Calculated properties

gaseous LaI2⁻, singlet, anion of: lanthanum diiodide
functional: ωB97X-D3(BJ)
La-I distance (center to ligand): 2.946 Å
I-La-I angle: 157 degrees